Simulation summary

C12H8CuN4O2 (P-1)
functional: r²SCAN+rVV10 shifted to the HSE06 gap
optical absorption edge at 1 μm⁻¹ (direct transitions only): 3.35 eV
calculated blueshift of the absorption onset from the bandgap: 0.05 eV
optical absorption edge at 10 μm⁻¹ (direct transitions only): 4.08 eV
optical absorption coefficient for vertical transitions at a wavelength of 589 nm: 0.00 per μm
ideal PCE at 0.5 μm absorber thickness (direct transitions only): 1.1 %

PbYInBr6 (P-31c)
functional: r²SCAN shifted to the HSE06 gap + spin-orbit coupling
optical absorption edge at 1 μm⁻¹ (direct transitions only): 3.07 eV
calculated blueshift of the absorption onset from the bandgap: 0.01 eV
optical absorption edge at 10 μm⁻¹ (direct transitions only): 3.34 eV
optical absorption coefficient for vertical transitions at a wavelength of 589 nm: 0.00 per μm
ideal PCE at 0.5 μm absorber thickness (direct transitions only): 3.6 %

KCd4V3O12 (Cc)
functional: r²SCAN shifted to the HSE06 gap
optical absorption edge at 1 μm⁻¹ (direct transitions only): 4.26 eV
calculated blueshift of the absorption onset from the bandgap: 0.30 eV
optical absorption edge at 10 μm⁻¹ (direct transitions only): 4.63 eV
optical absorption coefficient for vertical transitions at a wavelength of 589 nm: 0.00 per μm
ideal PCE at 0.5 μm absorber thickness (direct transitions only): 0.0 %

SrPbSiS4 (P21/m)
functional: r²SCAN shifted to the HSE06 gap + spin-orbit coupling
optical absorption edge at 1 μm⁻¹ (direct transitions only): 3.17 eV
calculated blueshift of the absorption onset from the bandgap: 0.25 eV
optical absorption edge at 10 μm⁻¹ (direct transitions only): 3.38 eV
optical absorption coefficient for vertical transitions at a wavelength of 589 nm: 0.00 per μm
ideal PCE at 0.5 μm absorber thickness (direct transitions only): 2.8 %

tungstia (WO3) (Pm)
functional: r²SCAN shifted to the HSE06 gap
optical absorption edge at 1 μm⁻¹ (direct transitions only): 4.10 eV
calculated blueshift of the absorption onset from the bandgap: 0.06 eV
optical absorption edge at 10 μm⁻¹ (direct transitions only): 4.38 eV
optical absorption coefficient for vertical transitions at a wavelength of 589 nm: 0.00 per μm
ideal PCE at 0.5 μm absorber thickness (direct transitions only): 0.0 %

Ho2ZnS4 (Pnma)
functional: r²SCAN shifted to the HSE06 gap
remark: 4f levels left out
optical absorption edge at 1 μm⁻¹ (direct transitions only): 3.79 eV
calculated blueshift of the absorption onset from the bandgap: 0.45 eV
optical absorption edge at 10 μm⁻¹ (direct transitions only): 4.20 eV
optical absorption coefficient for vertical transitions at a wavelength of 589 nm: 0.00 per μm
ideal PCE at 0.5 μm absorber thickness (direct transitions only): 0.7 %

Ba5(AsO4)3Cl (P63/m)
functional: r²SCAN shifted to the HSE06 gap
optical absorption edge at 1 μm⁻¹ (direct transitions only): 6.51 eV
calculated blueshift of the absorption onset from the bandgap: 0.36 eV
optical absorption edge at 10 μm⁻¹ (direct transitions only): 7.16 eV
optical absorption coefficient for vertical transitions at a wavelength of 589 nm: 0.00 per μm
ideal PCE at 0.5 μm absorber thickness (direct transitions only): 0.0 %

Cr5O2(PO4)2 (P-1)
functional: r²SCAN+U shifted to the HSE06 gap
optical absorption edge at 1 μm⁻¹ (direct transitions only): 3.74 eV
calculated blueshift of the absorption onset from the bandgap: 0.09 eV
optical absorption edge at 10 μm⁻¹ (direct transitions only): 4.80 eV
optical absorption coefficient for vertical transitions at a wavelength of 589 nm: 0.00 per μm
ideal PCE at 0.5 μm absorber thickness (direct transitions only): 0.3 %